DFT results

According to PBEsol, SO₂ (space group Ima2, No. 46) (remark: doubtful) has a formation enthalpy of -1.06 eV per atom.